## Sc2AgSn intermetallic [No. 225], on the lattice of Y2AgSn
DFT (PBEsol) results
N(E) within ~0.2 eV of EF: 1.228 states/eV per atom
mean carrier speed at the Fermi energy: 1.833 10⁵ m/s

## LuZrTi2P2 [I4mm]
r2SCAN meta-GGA results
N(E) within ~0.2 eV of EF: 0.669 states/eV per atom
G_Hill: 86.83 GPa
aggregate Young's modulus Y (VRH): 214.7 GPa
elastic modulus C11: 215.4 GPa
elastic modulus C12: 114.2 GPa
elastic modulus C13: 74.34 GPa

## Lu4SnC2Bi [No. 187]
DFT (PBEsol) results
N(E) within ~0.2 eV of EF: 0.349 states/eV per atom
G_Hill: 61.25 GPa
aggregate Young's modulus Y (VRH): 150.3 GPa
elastic modulus C11: 184.3 GPa
elastic modulus C12: 49.64 GPa
elastic modulus C13: 44.28 GPa

## In2AlNSb2 [No. 156]
rSCAN results
N(E) within ~0.2 eV of EF: 0.162 states/eV per atom

## rutile IrO2
r2SCAN+SOC results
N(E) within ~0.2 eV of EF: 0.453 states/eV per atom

## Ti2S [P63/mmc], on the lattice of Zr2S
DFT (PBEsol) results
N(E) within ~0.2 eV of EF: 0.964 states/eV per atom
direction-averaged Drude plasma frequency: 2.244 eV
ħω_p,ab: 2.098 eV
intraband plasma frequency ωp (E ∥ c): 2.512 eV
⟨ρλ⟩ (orientational average): 23.73 10⁻¹⁶ Ω m²
ρ0λ within the basal plane: 26.21 10⁻¹⁶ Ω m²

## Ba2IrCu intermetallic [No. 160], -0.75% biaxial strain in the (0001) plane
HSE06 hybrid DFT results
N(E) within ~0.2 eV of EF: 0.370 states/eV per atom
strain energy: 1.218 meV per atom
avg. in-plane stress (+ = tension): -0.719 GPa

## Ti6IrBi intermetallic [No. 200], +1.5% biaxial strain in the (001) plane, other dimensions held
r2SCAN+SOC results
N(E) within ~0.2 eV of EF: 1.009 states/eV per atom

## AuGeAs2 [No. 12], at 20 GPa
HSE06 hybrid DFT results
N(E) within ~0.2 eV of EF: 0.279 states/eV per atom

## CaAu2Ag2 intermetallic [No. 139]
DFT-LDA results
N(E) within ~0.2 eV of EF: 0.353 states/eV per atom

## WN [P-62m], on the lattice of TaN
SCAN results
N(E) within ~0.2 eV of EF: 0.912 states/eV per atom

## Hg2SeTe [No. 59], on the lattice of Sn2SeTe
r2SCAN meta-GGA results
remark: doubtful
N(E) within ~0.2 eV of EF: 0.609 states/eV per atom

## rhenium vanadium boride (ReVB2) [No. 38]
SOGGA11 results
N(E) within ~0.2 eV of EF: 0.541 states/eV per atom
mean carrier speed at the Fermi energy: 4.420 10⁵ m/s

## La2AsSb [P4/mmm]
HSE06 hybrid DFT results
N(E) within ~0.2 eV of EF: 0.053 states/eV per atom
G_Hill: 38.55 GPa
aggregate Young's modulus Y (VRH): 95.70 GPa
elastic modulus C11: 109.8 GPa
elastic modulus C12: 55.28 GPa
elastic modulus C13: 19.44 GPa

## SrAg2GeP [No. 107]
HSE06 hybrid DFT results
N(E) within ~0.2 eV of EF: 0.175 states/eV per atom

## Sc3LiIn3Si2 [P-62m]
BEEF-vdW results
N(E) within ~0.2 eV of EF: 0.453 states/eV per atom

## ZrPdAuZn intermetallic [No. 216]
DFT (PBEsol) results
N(E) within ~0.2 eV of EF: 0.611 states/eV per atom
mean carrier speed at the Fermi energy: 5.049 10⁵ m/s
G_Hill: 13.75 GPa
aggregate Young's modulus Y (VRH): 40.06 GPa
direction-averaged Drude plasma frequency: 5.165 eV
⟨ρλ⟩ (orientational average): 10.31 10⁻¹⁶ Ω m²

## strontium ruthenium cobalt arsenide (SrRuCoAs2) [No. 119]
r2SCAN meta-GGA results
N(E) within ~0.2 eV of EF: 0.379 states/eV per atom
direction-averaged Drude plasma frequency: 3.189 eV
ħω_p,ab: 3.607 eV
intraband plasma frequency ωp (E ∥ c): 2.116 eV
⟨ρλ⟩ (orientational average): 22.32 10⁻¹⁶ Ω m²
ρ0λ within the basal plane: 18.49 10⁻¹⁶ Ω m²

## trigonal BaSi2, -2.4% uniaxial strain along [11-20]
rMS-RPBEl results
N(E) within ~0.2 eV of EF: 0.270 states/eV per atom
mean carrier speed at the Fermi energy: 5.637 10⁵ m/s
strain energy: 4.605 meV per atom
longitudinal stress in uniaxial tension (+) or compression (−): -2.443 GPa

## MgPd2Ga [P4/mmm]
DFT (PBEsol) results
N(E) within ~0.2 eV of EF: 0.449 states/eV per atom
mean carrier speed at the Fermi energy: 6.389 10⁵ m/s

## B2 MnPd
rev-vdW-DF2 results
remark: not the ground state
N(E) within ~0.2 eV of EF: 0.592 states/eV per atom
DOS spin polarization near EF: -55.48 %
highest spin magnetic moment among all atomic sites: 3.895 μ_B
experiment: MnPd (P4/mmm): ordered moment = 4.4 μB (for Mn, neutron diffraction)

## Ag8Al intermetallic [No. 139], -3% biaxial strain in the (110) plane
HSE06 hybrid DFT results
N(E) within ~0.2 eV of EF: 0.239 states/eV per atom
avg. in-plane stress (+ = tension): -3.035 GPa

## GeSiC [No. 156], -1% uniaxial strain along [0001]
r2SCAN meta-GGA results
N(E) within ~0.2 eV of EF: 0.170 states/eV per atom
strain energy: 1.389 meV per atom
longitudinal stress in uniaxial tension (+) or compression (−): -2.823 GPa

## Ta3Mo [P4/nmm]
HSE06 hybrid DFT results
N(E) within ~0.2 eV of EF: 0.934 states/eV per atom